First-principles data

- Mo4Ta (#166): r²SCAN+rVV10 density of states within about 0.2 eV of the Fermi level 0.451 states/eV per atom
- WAg2Cu (P4/mmm): r2SCAN density of states within about 0.2 eV of the Fermi level 0.560 states/eV per atom
- Ge4C (#160), +2% (0001) biaxial strain: LDA density of states within about 0.2 eV of the Fermi level 0.095 states/eV per atom
- SnSc4N2Se (#187): LDA density of states within about 0.2 eV of the Fermi level 0.349 states/eV per atom
- PtPdW (#63), +2.4% (100) biaxial strain: revTPSS density of states within about 0.2 eV of the Fermi level 0.641 states/eV per atom
- ScTiO (P4/nmm): PBEsol density of states within about 0.2 eV of the Fermi level 0.723 states/eV per atom
- Fe3CoNi2 (Pmmm): LDA (VWN) density of states within about 0.2 eV of the Fermi level 1.151 states/eV per atom, spin polarisation near the Fermi level -8.72 %, largest spin moment on one atom 2.447 μB
- CuTiMg2 (#139): r2SCAN density of states within about 0.2 eV of the Fermi level 0.557 states/eV per atom
- V2MoC2 (#166), using the ZrV2C2 cell parameters: OFR2 density of states within about 0.2 eV of the Fermi level 0.855 states/eV per atom
- MnGaGe (P4/nmm): r²SCAN+rVV10 density of states within about 0.2 eV of the Fermi level 0.500 states/eV per atom, spin polarisation near the Fermi level -14.48 %, largest spin moment on one atom 3.175 μB [measured: ordered moment 1.66 μB (Cu2Sb type, for Mn, M(I) site)]
- CrC (#63), using the CrB cell parameters: PBEsol density of states within about 0.2 eV of the Fermi level 0.761 states/eV per atom, mean Fermi velocity 3.116 10⁵ m/s
- HfSnSe3Te (P3m1): rVV10+SOC density of states within about 0.2 eV of the Fermi level 0.143 states/eV per atom
- Nb2Ta2CN3 (Pm): r²SCAN+D3(BJ)-ATM density of states within about 0.2 eV of the Fermi level 0.402 states/eV per atom
- Ni2AgCuIn2 (P3m1), -3% biaxial strain in the (11-20) plane, other dimensions held: PBEsol density of states within about 0.2 eV of the Fermi level 0.441 states/eV per atom, energy relative to the unstrained cell 26.99 meV/atom, mean in-plane stress, positive in tension -10.77 GPa
- CuMgO2 (#67): HSE06 density of states within about 0.2 eV of the Fermi level 0.145 states/eV per atom
- Cu2Ag3 (C2/m): r²SCAN+D3(BJ)+SOC density of states within about 0.2 eV of the Fermi level 0.266 states/eV per atom
- In3NAsSb (#156), +1% strain applied along the [1-100] axis: HSE06 density of states within about 0.2 eV of the Fermi level 0.138 states/eV per atom
- GaIr3YGd (#160), at 4 GPa: r2SCAN density of states within about 0.2 eV of the Fermi level 0.509 states/eV per atom, spin polarisation near the Fermi level 2.75 %, largest spin moment on one atom 7.102 μB
- Ga2In3N4As (#160), +1.5% strain applied along the [0001] axis: r2SCAN density of states within about 0.2 eV of the Fermi level 0.053 states/eV per atom, energy relative to the unstrained cell 2.176 meV/atom, uniaxial stress, positive in tension 3.026 GPa
- ZnRhIrSi (#216): r²SCAN+rVV10+SOC density of states within about 0.2 eV of the Fermi level 0.423 states/eV per atom, mean Fermi velocity 3.954 10⁵ m/s
- Cu4TiMg (#216): r2SCAN density of states within about 0.2 eV of the Fermi level 0.520 states/eV per atom, Drude plasma energy (mean over directions) 2.712 eV, resistivity times mean free path, ρλ (mean over directions) 21.26 10⁻¹⁶ Ω m²
- RuNb2Ti2 (#166): WC density of states within about 0.2 eV of the Fermi level 1.229 states/eV per atom
- BaNiCuSi (P-6m2): PBEsol density of states within about 0.2 eV of the Fermi level 0.567 states/eV per atom, shear modulus (Hill average) 29.19 GPa, Young's modulus (Hill average) 77.28 GPa, elastic constant C11 160.2 GPa, elastic constant C12 60.36 GPa, elastic constant C13 30.80 GPa
- SrZn2AgGa (I4mm): PBEsol density of states within about 0.2 eV of the Fermi level 0.486 states/eV per atom, Drude plasma energy (mean over directions) 5.468 eV, Drude plasma energy (in the basal plane) 5.448 eV, Drude plasma energy (along c) 5.508 eV, resistivity times mean free path, ρλ (mean over directions) 12.33 10⁻¹⁶ Ω m², resistivity times mean free path, ρλ (in the basal plane) 11.44 10⁻¹⁶ Ω m²